* Hf4C2AsSe in P-6m2, (11-20) face, film thickness 6.8 Å: HSE06 (remark: doubtful: it includes the strain energy of another functional's geometry) surface energy 2.27 J/m^2
* ZrTa2Nb3 in P4/mmm, (110) surface, 4.7 Å film: PBEsol surface energy 2.20 J/m^2
* Ba3In2Ge4 in C2/m, (0 0 1) face, film thickness 17.4 Å: PBEsol surface energy 0.57 J/m^2
* Cs2LiSb in Cmcm, (0 1 0) face, film thickness 21.8 Å: rev-vdW-DF2 (remark: doubtful: it includes the strain energy of another functional's geometry) surface energy 0.47 J/m^2
* ZrTaN3 in Pnma, (001) surface, 12.0 Å film: r²SCAN+rVV10+SOC surface energy 3.34 J/m^2
* strontium metavanadate in C2/m, (1 1 0) face, film thickness 13.4 Å: PBEsol surface energy 0.50 J/m^2
* ordered Cs0.5K0.5CdP in P-3m1, (11-20) face, film thickness 6.6 Å: PBEsol surface energy 0.51 J/m^2
* Pd4Ni2Ge2Si in Amm2, (0 1 0) face, film thickness 21.7 Å: LDA (remark: doubtful: it includes the strain energy of another functional's geometry) surface energy 1.93 J/m^2